Within PBEsol, a neutral missing Cs atom (VCs) (site 2 of 2) in tetragonal Cs₂BrClF₂ in I4mm (30-atom cell) is found to have a theoretical largest spacing between adjacent energy levels near the Fermi level of 2.946 eV and a theoretical E_gap (HOMO-LUMO) of 0.000 eV.
Neutral antisite Li on the Ru sublattice (LiRu) in monoclinic LiSc₂RuO₆ in P2₁/c (40-atom cell) was studied in r2SCAN+D3(BJ) (remark: not the ground state), where its net spin magnetisation per cell equals 5 μ_B and its largest atomic spin magnetic moment equals 1.178 μ_B.